RbAg2VBr8 (#2) was studied in r²SCAN+rVV10, where its formation enthalpy equals -0.86 eV/atom. YMgAu (#189) was studied in r2SCAN, where its formation enthalpy equals -0.74 eV/atom. Within r2SCAN, AmAgZnP2 (#156) is found to have a formation enthalpy of -0.67 eV/atom. Within r²SCAN+rVV10, KTlPb2Br6 (#146) is found to have a formation enthalpy of -1.19 eV/atom.